crystal & system & method & remark & log10[uptake rate on W(110) / uptake rate on AlN] at 150 °C \\
\hline
bare W(110) versus AlN(0001), with NH$_{2}$ on three in four of the top Al atoms and NH$_{3}$ on the rest & initial uptake of tetrakis(dimethylamido)hafnium after the inhibitor trimethoxy(propyl)silane (100 Pa; a full layer wherever it stays), precursor at 10 Pa & transition-state theory on r2SCAN+rVV10 (no better than guessing on published processes) & this method missed its lab check on sticking probabilities; first steps on ideal surfaces, not a film's selectivity; this approach missed its lab check on selectivity & -7.4 \\